Simulation summary

Formula; Space group; Case; Functional; Remark; Result
zircon-type HfSiO4; -; Ti–B defect pair (TiHf–BSi), charge 0, spin 1/2, about Cs symmetry, nucleus: Si with 4 O at 1.62 to 1.64 Å, 3.14 Å from the atom with the most spin; DD-PBE0 on HSE06 geometries; "a lower, rearranged state exists; the isotropic part lacks core polarization"; "isotropic ²⁹Si hyperfine coupling a 1.39 MHz; axial ²⁹Si hyperfine coupling b (A∥ = a + 2b) -0.41 MHz"
bixbyite In2O3; Ia-3; Zn–Zn defect pair (ZnIn–ZnIn), charge -1, spin 1/2, on the In site with 6 O at a mean 2.18 Å and the In site with 6 O at a mean 2.19 Å, about C1 symmetry, nucleus: In with 6 O at 2.14 to 2.25 Å, 2.25 Å from the atom with the most spin; r²SCAN on HSE06 geometries; "this charge is never the stable one; the isotropic part lacks core polarization"; "isotropic ¹¹⁵In hyperfine coupling a -136 MHz; axial ¹¹⁵In hyperfine coupling b (A∥ = a + 2b) -2.78 MHz"
SiH4/HfSi(210) (Si termination, lattice parameters b < c < a); -; -; RPBE//rev-vdW-DF2; the same calculation in rev-vdW-DF2 missed its lab check; adsorption energy (negative if bound) -0.58 eV
Si; Fd-3m; ordered alloy with Sb substituting for 1 of 16 Si atoms, neutral Si15Sb supercell, space group F-43m; DFT (r2SCAN); good to about 1 Å³; volume change per Sb atom (from the pure host) 10.0 Å³